Computed values

[r2SCAN+rVV10] Sr2Bi (I4/mmm): mean Bader basin volume (Sr) = 24.4 Å³, mean Bader basin volume (Bi) = 62.6 Å³
[r²SCAN] LaZn₆ (#62): mean Bader basin volume (La) = 21.9 Å³, mean Bader basin volume (Zn) = 16.5 Å³
[r²SCAN] Rh₂YZn₁₀ (#69): mean Bader basin volume (Y) = 15.8 Å³, mean Bader basin volume (Rh) = 17.9 Å³, mean Bader basin volume (Zn) = 14.9 Å³
[r²SCAN] LaNaO₁₂Sr₂Ti₄ (#111): mean Bader basin volume (Na) = 8.5 Å³, mean Bader basin volume (Sr) = 15.3 Å³, mean Bader basin volume (La) = 17.3 Å³, mean Bader basin volume (Ti) = 6.7 Å³, mean Bader basin volume (O) = 12.7 Å³
[r²SCAN] YPdAg (I4mm): mean Bader basin volume (Y) = 14.9 Å³, mean Bader basin volume (Pd) = 23.3 Å³, mean Bader basin volume (Ag) = 22.2 Å³
[r²SCAN] Ba₃Rh₄Si₁₆ (#139): mean Bader basin volume (Ba) = 23.4 Å³, mean Bader basin volume (Rh) = 20.7 Å³, mean Bader basin volume (Si) = 17.1 Å³
[r²SCAN] K2RuO3(OH)2 (P212121): mean Bader basin volume (K) = 19.4 Å³, mean Bader basin volume (Ru) = 11.3 Å³, mean Bader basin volume (O) = 17.0 Å³, mean Bader basin volume (H) = 2.0 Å³
[r²SCAN] InOSc₂ (#63): mean Bader basin volume (Sc) = 11.8 Å³, mean Bader basin volume (In) = 34.0 Å³, mean Bader basin volume (O) = 12.4 Å³
[r²SCAN] Ca₂Rh₄SbSn₃ (#115): mean Bader basin volume (Ca) = 14.6 Å³, mean Bader basin volume (Rh) = 23.5 Å³, mean Bader basin volume (Sn) = 22.2 Å³, mean Bader basin volume (Sb) = 23.7 Å³
[r2SCAN+rVV10] Sr3SnBi4 (Pmn21): mean Bader basin volume (Sr) = 21.1 Å³, mean Bader basin volume (Sn) = 35.8 Å³, mean Bader basin volume (Bi) = 42.1 Å³
[r2SCAN+rVV10] In₂LaSb₂ (#63): mean Bader basin volume (La) = 23.6 Å³, mean Bader basin volume (In) = 26.9 Å³, mean Bader basin volume (Sb) = 33.9 Å³
[r²SCAN] Mn₅Si₂ (#92): mean Bader basin volume (Mn) = 11.7 Å³, mean Bader basin volume (Si) = 15.5 Å³